Simulation summary

A lanthanum–oxygen divacancy (V_La–V_O) in A-type lanthanum oxide (charge -2, spin 1/2, on the O site with 4 La at a mean 2.39 Å, about Cs symmetry, nucleus: La with 7 O at 2.36 to 2.75 Å, 5.51 Å from the atom with the most spin) was studied in DD-PBE0 on HSE06 geometries (remark: the isotropic part lacks core polarization), where its A_iso(¹³⁹La) equals 11.5 MHz and its ¹³⁹La dipolar hyperfine term A_dip (A∥ = A_iso + 2A_dip) equals 0.39 MHz.